DFT results

When Sb3GaPAs3 in R3m, rhombohedral is calculated with GGA-PBEsol (remark: without LO-TO splitting), the ω_max(Γ) is 382 1/cm.
When half-Heusler YPdSb in F-43m is calculated with r2SCAN meta-GGA (remark: without LO-TO splitting), the ω_max(Γ) is 175 1/cm.